Calculations on Al7CuSr2 [No. 115] with DFT (r2SCAN) yield an electrons per atom (filled shells, Cu 3d) of 9.7, a band centre from the Fermi level (filled shells, Cu 3d) of -3.04 eV, an electrons per atom (filled shells, Al 3p) of 2.5 and a band centre from the Fermi level (filled shells, Al 3p) of -2.81 eV. Calculations on LaPd4In2Ga [R-3m] with DFT (r2SCAN) yield an electrons per atom (filled shells, La 5d) of 1.9, a band centre from the Fermi level (filled shells, La 5d) of -2.02 eV, an electrons per atom (filled shells, La 4f) of 0.1, a band centre from the Fermi level (filled shells, La 4f) of -1.82 eV, an electrons per atom (filled shells, Pd 4d) of 9.3 and a band centre from the Fermi level (filled shells, Pd 4d) of -3.27 eV. With DFT (r2SCAN), we obtain for CrMgO6Te [No. 163] an electrons per atom (filled shells, Cr 3d) of 3.9, a band centre from the Fermi level (filled shells, Cr 3d) of -2.76 eV, an electrons per atom (filled shells, Te 5s) of 0.7, a band centre from the Fermi level (filled shells, Te 5s) of -10.29 eV, an electrons per atom (filled shells, Te 5p) of 1.2 and a band centre from the Fermi level (filled shells, Te 5p) of -6.33 eV. Calculations on YNi4Ga [Cmmm] with DFT (r2SCAN) yield an electrons per atom (filled shells, Y 4d) of 2.2, a band centre from the Fermi level (filled shells, Y 4d) of -2.78 eV, an electrons per atom (filled shells, Ni 3d) of 8.9, a band centre from the Fermi level (filled shells, Ni 3d) of -1.88 eV, an electrons per atom (filled shells, Ga 4s) of 1.2 and a band centre from the Fermi level (filled shells, Ga 4s) of -7.54 eV. With DFT (r2SCAN), we obtain for ordered CuIn1.5Ga4.5 [No. 71] an electrons per atom (filled shells, Cu 3d) of 9.7, a band centre from the Fermi level (filled shells, Cu 3d) of -3.51 eV, an electrons per atom (filled shells, In 5s) of 1.3, a band centre from the Fermi level (filled shells, In 5s) of -4.17 eV, an electrons per atom (filled shells, In 5p) of 1.5 and a band centre from the Fermi level (filled shells, In 5p) of -4.38 eV. Calculations on CaGeSi [No. 166] with DFT (r2SCAN) yield an electrons per atom (filled shells, Ge 4s) of 1.5, a band centre from the Fermi level (filled shells, Ge 4s) of -9.16 eV, an electrons per atom (filled shells, Ge 4p) of 3.2, a band centre from the Fermi level (filled shells, Ge 4p) of -3.47 eV, an electrons per atom (filled shells, Si 3p) of 3.1 and a band centre from the Fermi level (filled shells, Si 3p) of -3.33 eV. With DFT (r2SCAN), we obtain for HfO6PbSr2 [No. 14] an electrons per atom (filled shells, Pb 6s) of 0.9, a band centre from the valence band top (filled shells, Pb 6s) of -6.72 eV, an electrons per atom (filled shells, Pb 6p) of 0.9, a band centre from the valence band top (filled shells, Pb 6p) of -3.24 eV, an electrons per atom (filled shells, Hf 5d) of 1.8 and a band centre from the valence band top (filled shells, Hf 5d) of -2.48 eV. Calculations on Ca2Na3O6Pu [No. 12] with r²SCAN+U yield an electrons per atom (filled shells, Pu 6d) of 1.7, a band centre from the valence band top (filled shells, Pu 6d) of -2.91 eV, an electrons per atom (filled shells, Pu 5f) of 4.6, a band centre from the valence band top (filled shells, Pu 5f) of -1.48 eV, an electrons per atom (filled shells, O 2p) of 5.1 and a band centre from the valence band top (filled shells, O 2p) of -1.90 eV. With DFT (r2SCAN), we obtain for BaFMnP [No. 129] an electrons per atom (filled shells, Ba 5p) of 5.9, a band centre from the valence band top (filled shells, Ba 5p) of -13.10 eV, an electrons per atom (filled shells, Mn 3d) of 5.5, a band centre from the valence band top (filled shells, Mn 3d) of -2.83 eV, an electrons per atom (filled shells, P 3p) of 4.5 and a band centre from the valence band top (filled shells, P 3p) of -2.50 eV. With DFT (r2SCAN), we obtain for La6AgAl [I4/mmm] an electrons per atom (filled shells, Al 3p) of 2.0 and a band centre from the Fermi level (filled shells, Al 3p) of -1.44 eV. With DFT (r2SCAN), we obtain for CuPt3Zn4 [No. 139] an electrons per atom (filled shells, Pt 5d) of 9.3, a band centre from the Fermi level (filled shells, Pt 5d) of -3.59 eV, an electrons per atom (filled shells, Cu 3d) of 9.8, a band centre from the Fermi level (filled shells, Cu 3d) of -3.19 eV, an electrons per atom (filled shells, Zn 3d) of 10 and a band centre from the Fermi level (filled shells, Zn 3d) of -7.59 eV. Calculations on Ag2CoF4 [No. 61] with r²SCAN+U yield an electrons per atom (filled shells, Ag 4d) of 9.9, a band centre from the valence band top (filled shells, Ag 4d) of -1.16 eV, an electrons per atom (filled shells, Co 3d) of 7.1, a band centre from the valence band top (filled shells, Co 3d) of -2.25 eV, an electrons per atom (filled shells, F 2p) of 5.7 and a band centre from the valence band top (filled shells, F 2p) of -4.16 eV. Calculations on KO5VZr [No. 15] with DFT (r2SCAN) yield an electrons per atom (filled shells, K 3p) of 6.0, a band centre from the valence band top (filled shells, K 3p) of -11.14 eV, an electrons per atom (filled shells, Zr 4d) of 1.7, a band centre from the valence band top (filled shells, Zr 4d) of -2.97 eV, an electrons per atom (filled shells, V 3d) of 2.9 and a band centre from the valence band top (filled shells, V 3d) of -3.67 eV. With r²SCAN+rVV10, we obtain for BaBi3Cu [No. 31] an electrons per atom (filled shells, Ba 5p) of 6.0, a band centre from the Fermi level (filled shells, Ba 5p) of -14.01 eV, an electrons per atom (filled shells, Cu 3d) of 9.8, a band centre from the Fermi level (filled shells, Cu 3d) of -3.24 eV, an electrons per atom (filled shells, Bi 6s) of 1.9 and a band centre from the Fermi level (filled shells, Bi 6s) of -10.92 eV. Calculations on C9H8N2O7 [No. 43] with r²SCAN+rVV10 yield an electrons per atom (filled shells, C 2p) of 2.3, a band centre from the valence band top (filled shells, C 2p) of -4.91 eV, an electrons per atom (filled shells, H 1s) of 0.7, a band centre from the valence band top (filled shells, H 1s) of -4.62 eV, an electrons per atom (filled shells, O 2p) of 4.4 and a band centre from the valence band top (filled shells, O 2p) of -3.63 eV. Calculations on GeIn3Na3O8 [No. 166] with DFT (r2SCAN) yield an electrons per atom (filled shells, Ge 4p) of 1.0, a band centre from the valence band top (filled shells, Ge 4p) of -3.53 eV, an electrons per atom (filled shells, O 2p) of 5.0 and a band centre from the valence band top (filled shells, O 2p) of -1.81 eV. With DFT (r2SCAN), we obtain for CeGaPd2 [No. 62] an electrons per atom (filled shells, Ga 4s) of 1.2, a band centre from the Fermi level (filled shells, Ga 4s) of -6.78 eV, an electrons per atom (filled shells, Ga 4p) of 2.2 and a band centre from the Fermi level (filled shells, Ga 4p) of -2.71 eV. With r²SCAN+U, we obtain for BCrNi2O5 [No. 55] an electrons per atom (filled shells, Ni 3d) of 8.2, a band centre from the valence band top (filled shells, Ni 3d) of -3.14 eV, an electrons per atom (filled shells, Cr 3d) of 4.1, a band centre from the valence band top (filled shells, Cr 3d) of -2.28 eV, an electrons per atom (filled shells, B 2p) of 1.0 and a band centre from the valence band top (filled shells, B 2p) of -6.13 eV. Calculations on Ge3La5Se [No. 193] with DFT (r2SCAN) yield an electrons per atom (filled shells, La 5d) of 2.0, a band centre from the Fermi level (filled shells, La 5d) of -2.14 eV, an electrons per atom (filled shells, La 4f) of 0.2, a band centre from the Fermi level (filled shells, La 4f) of -1.50 eV, an electrons per atom (filled shells, Ge 4s) of 1.4 and a band centre from the Fermi level (filled shells, Ge 4s) of -7.73 eV. Calculations on Cs2PuS4Th [No. 10] with r²SCAN+rVV10 yield an electrons per atom (filled shells, Cs 5p) of 5.9, a band centre from the Fermi level (filled shells, Cs 5p) of -10.44 eV, an electrons per atom (filled shells, Th 6d) of 2.3, an electrons per atom (filled shells, Th 5f) of 0.6, a band centre from the Fermi level (filled shells, Th 5f) of -3.48 eV and an electrons per atom (filled shells, Pu 6d) of 1.8. With DFT (r2SCAN), we obtain for Ba3Ga2Zn3 [No. 63] an electrons per atom (filled shells, Ba 5p) of 6.0, a band centre from the Fermi level (filled shells, Ba 5p) of -14.08 eV, an electrons per atom (filled shells, Zn 3d) of 10, a band centre from the Fermi level (filled shells, Zn 3d) of -7.22 eV, an electrons per atom (filled shells, Ga 4s) of 1.7 and a band centre from the Fermi level (filled shells, Ga 4s) of -5.91 eV. With r²SCAN+rVV10, we obtain for NaBr3 [Pnma] an electrons per atom (filled shells, Br 4p) of 5.3 and a band centre from the valence band top (filled shells, Br 4p) of -1.68 eV. With DFT (r2SCAN), we obtain for C3Ge2N3Zr8 [No. 164] an electrons per atom (filled shells, C 2p) of 3.3, a band centre from the Fermi level (filled shells, C 2p) of -3.13 eV, an electrons per atom (filled shells, N 2p) of 4.1 and a band centre from the Fermi level (filled shells, N 2p) of -5.36 eV. Calculations on Ba4AlSn3 [Pmm2] with DFT (r2SCAN) yield an electrons per atom (filled shells, Ba 5p) of 6.0, a band centre from the Fermi level (filled shells, Ba 5p) of -14.23 eV, an electrons per atom (filled shells, Al 3p) of 2.7, a band centre from the Fermi level (filled shells, Al 3p) of -1.54 eV, an electrons per atom (filled shells, Sn 5s) of 1.6 and a band centre from the Fermi level (filled shells, Sn 5s) of -7.08 eV. With DFT (r2SCAN), we obtain for Cu2NiSc4Zn [No. 166] an electrons per atom (filled shells, Sc 3d) of 2.0, a band centre from the Fermi level (filled shells, Sc 3d) of -1.89 eV, an electrons per atom (filled shells, Ni 3d) of 8.9, a band centre from the Fermi level (filled shells, Ni 3d) of -2.07 eV, an electrons per atom (filled shells, Cu 3d) of 9.7 and a band centre from the Fermi level (filled shells, Cu 3d) of -3.37 eV. With DFT (r2SCAN), we obtain for Ba6GaSi2 [Immm] an electrons per atom (filled shells, Si 3p) of 4.0 and a band centre from the Fermi level (filled shells, Si 3p) of -1.29 eV. Calculations on AlCa2Ga4Zn3 [No. 115] with DFT (r2SCAN) yield an electrons per atom (filled shells, Al 3p) of 2.4 and a band centre from the Fermi level (filled shells, Al 3p) of -3.81 eV. Calculations on Ca5Zn4Ge [P4/mmm] with DFT (r2SCAN) yield an electrons per atom (filled shells, Zn 3d) of 10, a band centre from the Fermi level (filled shells, Zn 3d) of -7.18 eV, an electrons per atom (filled shells, Ge 4s) of 1.8, a band centre from the Fermi level (filled shells, Ge 4s) of -8.10 eV, an electrons per atom (filled shells, Ge 4p) of 3.7 and a band centre from the Fermi level (filled shells, Ge 4p) of -1.86 eV. Calculations on AuNSc2Ti [No. 123] with DFT (r2SCAN) yield an electrons per atom (filled shells, N 2p) of 4.2 and a band centre from the Fermi level (filled shells, N 2p) of -4.55 eV. With r²SCAN+U, we obtain for F8KPuSn2 [No. 2] an electrons per atom (filled shells, K 3p) of 6.0, a band centre from the valence band top (filled shells, K 3p) of -12.85 eV, an electrons per atom (filled shells, Pu 6d) of 0.9, a band centre from the valence band top (filled shells, Pu 6d) of -5.76 eV, an electrons per atom (filled shells, Pu 5f) of 5.2 and a band centre from the valence band top (filled shells, Pu 5f) of -0.39 eV. Calculations on Ac2CaSi2 [No. 127] with DFT (r2SCAN) yield an electrons per atom (filled shells, Ac 6d) of 2.3, a band centre from the Fermi level (filled shells, Ac 6d) of -1.88 eV, an electrons per atom (filled shells, Ac 5f) of 0.3, a band centre from the Fermi level (filled shells, Ac 5f) of -2.23 eV, an electrons per atom (filled shells, Si 3p) of 3.1 and a band centre from the Fermi level (filled shells, Si 3p) of -2.01 eV. With r²SCAN+U, we obtain for F2O4V3 [No. 2] an electrons per atom (filled shells, V 3d) of 3.0, a band centre from the Fermi level (filled shells, V 3d) of -3.19 eV, an electrons per atom (filled shells, O 2p) of 4.9, a band centre from the Fermi level (filled shells, O 2p) of -4.65 eV, an electrons per atom (filled shells, F 2p) of 5.6 and a band centre from the Fermi level (filled shells, F 2p) of -6.73 eV.